Relaxed structures from a DFT study of the reaction SiH2Cl2* → SiHCl2* + H* on Si-terminated NiSi2(111) precovered with 8.7 Cl per nm²

They can include metastable forms and reference structures, such as a clean host or a free molecule. Learned potentials proposed many of the starting structures, and made any amorphous part.

A slab (Cl10Ni36Si72), relaxed in rev-vdW-DF2 with the first 54 atoms held:
118
Lattice="11.5344 0 0 -5.7672 9.9891 0 0 0 30" pbc="T T F"
Si 0 2.22 6
Si 3.845 2.22 6
Si 7.69 2.22 6
Si -1.922 5.55 6
Si 1.922 5.55 6
Si 5.767 5.55 6
Si -3.845 8.879 6
Si 0 8.879 6
Si 3.845 8.879 6
Ni 1.922 1.11 6.785
Ni 5.767 1.11 6.785
Ni 9.612 1.11 6.785
Ni 0 4.44 6.785
Ni 3.845 4.44 6.785
Ni 7.69 4.44 6.785
Ni -1.922 7.769 6.785
Ni 1.922 7.769 6.785
Ni 5.767 7.769 6.785
Si 0 0 7.57
Si 3.845 0 7.57
Si 7.69 0 7.57
Si -1.922 3.33 7.57
Si 1.922 3.33 7.57
Si 5.767 3.33 7.57
Si -3.845 6.659 7.57
Si 0 6.659 7.57
Si 3.845 6.659 7.57
Si 1.922 1.11 9.139
Si 5.767 1.11 9.139
Si 9.612 1.11 9.139
Si 0 4.44 9.139
Si 3.845 4.44 9.139
Si 7.69 4.44 9.139
Si -1.922 7.769 9.139
Si 1.922 7.769 9.139
Si 5.767 7.769 9.139
Ni 0 0 9.924
Ni 3.845 0 9.924
Ni 7.69 0 9.924
Ni -1.922 3.33 9.924
Ni 1.922 3.33 9.924
Ni 5.767 3.33 9.924
Ni -3.845 6.659 9.924
Ni 0 6.659 9.924
Ni 3.845 6.659 9.924
Si 0 2.22 10.709
Si 3.845 2.22 10.709
Si 7.69 2.22 10.709
Si -1.922 5.55 10.709
Si 1.922 5.55 10.709
Si 5.767 5.55 10.709
Si -3.845 8.879 10.709
Si 0 8.879 10.709
Si 3.845 8.879 10.709
Si -1.883 3.309 12.299
Si 1.953 3.311 12.278
Si 5.796 3.318 12.289
Si -3.813 6.64 12.316
Si 0.037 6.633 12.299
Si 3.864 6.643 12.3
Si -5.744 9.978 12.3
Si -1.897 9.969 12.29
Si 1.952 9.972 12.299
Ni 0.047 2.207 13.039
Ni 3.88 2.2 12.989
Ni 7.727 2.201 13.03
Ni 1.955 5.513 13.039
Ni 5.778 5.532 13.042
Ni -3.824 8.876 13.04
Ni 0.035 8.855 13.031
Ni 3.867 8.865 13.038
Ni -1.864 5.515 13.063
Si 5.794 1.093 13.823
Si 9.663 1.102 13.827
Si 7.709 4.423 13.79
Si 1.953 7.727 13.828
Si -1.898 7.758 13.791
Si 5.786 7.757 13.833
Si 1.961 1.107 13.889
Si 0.054 4.407 13.925
Si 3.863 4.406 13.891
Si 3.914 2.177 15.358
Si 0.076 2.216 15.494
Si 7.71 2.196 15.485
Si -1.922 5.545 15.53
Si 1.96 5.481 15.493
Si 5.75 5.523 15.52
Si -3.831 8.901 15.519
Si 0.029 8.869 15.487
Si 3.865 8.865 15.528
Ni 7.681 4.43 16.021
Ni -1.919 7.775 16.022
Ni 5.799 1.089 16.085
Ni 9.658 1.098 16.064
Ni 1.954 7.73 16.065
Ni 5.781 7.758 16.08
Ni 2.02 1.137 16.176
Ni 3.865 4.336 16.179
Ni -0.041 4.459 16.203
Si 9.526 3.289 16.934
Si -3.837 6.651 16.922
Si -0.008 6.747 16.935
Si 0.05 0.008 16.99
Si 5.823 3.291 17
Si 3.86 6.609 16.991
Si -1.864 9.957 16.999
Si 1.954 9.969 16.968
Si 2.589 2.937 17.595
Cl 0.821 3.96 18.259
Cl 9.418 3.259 19.004
Cl 6.158 3.446 19.032
Cl -3.796 6.624 18.988
Cl -0.033 6.858 19.005
Cl -1.831 9.579 19.03
Cl 1.995 9.941 19.037
Cl 0.031 0.019 19.063
Cl 3.837 6.612 19.064
Cl 3.158 2.604 19.568
